Calculated properties

* SrBi2O6 [P-31m], +1% uniaxial strain along [11-20]: PBEsol+D3(BJ) calculated electronic band gap 1.21 eV; vs experiment: unstrained SrBi2O6 (P-31m): optical gap 2.0 eV (diffuse reflectance)
* YCr2Ge2 [I4/mmm]: r²SCAN E<sub>form</sub> -0.54 eV/atom
* Cr<sub>3</sub>Zn<sub>3</sub>O<sub>8</sub> [R-3m, no. 166], magnetic moments in a 120° arrangement: LDA largest local spin magnetic moment μ<sub>spin</sub> 2.063 μB
* In4NAs3 [P3m1], +1% uniaxial strain along [0001]: SevenNet-l3i5 (machine-learned potential) strain energy 0.723 meV atom⁻¹, uniaxial stress σ (positive in tension) 0.906 GPa